Calculated properties

* I4/mmm NbPd3(101) on I4/mcm Zr2Si(211): r²SCAN+rVV10 work of separation 4.09 J/m², shortest distance across 2.38 Å, contact potential 0.44 eV
* InP(001) covered by VRh3: r2SCAN interface energy 0.02 J/m²
* β-Al0.75In0.5Ga0.75O3/β-Al0.25Ga1.75O3 on β-Al0.25Ga1.75O3(001): a dielectric-dependent hybrid+SOC electron barrier from the first layer into the second 0.162 eV, theoretical first layer's gap 4.993 eV, theoretical second layer's gap 5.297 eV
* a-HfO2 with a crystalline Ta3HfC4 metal gate, with 2 interfacial O atoms per nm²: r2SCAN (remark: a learned potential made the glass) work function of the parted electrode 5.507 eV, unrelaxed work of separation 3.779 J/m²
* crystalline ScZrC2 on amorphous HfO2 with 7 O/nm² between them: r²SCAN with HSE06 band edges (remark: a learned potential made the glass; doubtful) hole barrier 3.285 eV
* a-SiO2 with a HfMo metal gate: r2SCAN (remark: a learned potential made the glass) effective work function 3.769 eV, work function of the parted electrode 3.488 eV, unrelaxed work of separation 3.147 J/m²
* ScGa on InGaP2(110): r²SCAN with HSE06 band edges (remark: this method failed its lab check) electron barrier 0.55 eV, hole barrier 1.18 eV
* ZrSeS on SnS2: r²SCAN+rVV10 binding energy 12.89 meV/Å², spacing 3.321 Å, interface dipole 0.045 eV
* a-Al2O3 with a crystalline Pt3Sc metal gate: r2SCAN (remark: a learned potential made the glass) work function of the parted electrode 3.959 eV, unrelaxed work of separation 2.670 J/m²
* P-6m2 WN(0001) on R-3c GaF3(0001): r²SCAN+rVV10 with HSE06 band edges (remark: this method failed a lab check: a barrier's change between two metals on one substrate) electron barrier 1.22 eV, hole barrier 6.54 eV
* cubic ZnSe(110)/rhombohedral BiFeO3(11-20) interface: r²SCAN+rVV10 with HSE06 band edges valence offset (film less substrate) 1.24 eV, conduction offset (film less substrate) 0.20 eV
* film of cubic SrF2(111) on cubic Ni(111): r²SCAN+rVV10 (remark: an idealized interface; this method failed its lab check) inverse interface capacitance with relaxed ions -0.5 m²/F, added equivalent oxide thickness with relaxed ions -0.2 Å